Simulation summary

## MgCd2P2 [P-3m1], at 6 gigapascals
DFT (PBEsol) results
volume per atom: 18.7 Å3/atom

## Co2Ni3Cu2 [R3m], -3% biaxial strain in the (0001) plane
MACE-MPA-0 (machine-learned potential) results
volume per atom: 10.7 Å3/atom

## ordered Hf0.25Zr0.75N [R-3m]
DFT (PBEsol) results
volume per atom: 11.7 Å3/atom

## Ti4NbN5 [R-3m]
rev-vdW-DF2 results
volume per atom: 9.8 Å3/atom

## Ta3W2C5 [Immm]
MACE-MPA-0 (machine-learned potential) results
volume per atom: 10.9 Å3/atom

## LiCuBr2 [P-4m2]
PBE+D3(BJ) results
volume per atom: 21.9 Å3/atom

## Ni2GeSi [Pmc21], -1.5% biaxial strain in the (001) plane
DFT (LDA) results
volume per atom: 12.0 Å3/atom

## Ti3TaSi4 [Pmmm]
MACE-MPA-0 (machine-learned potential) results
volume per atom: 14.8 Å3/atom